First-principles data

crystal, system, method, ω_harm [cm^-1], "harmonic vibrational frequency (64-site supercell, single k-point) [cm^-1]"
CuAu-I ordered GaInAs2, "Be–vacancy defect pair (Be(Ga)–V(As)), In and Ga in alternate (001) planes (the real alloy is mostly random), charge +2, Cs symmetry, local vibrational mode: the highest of 3, mainly a stretch of As-Be", r2SCAN, 541, 540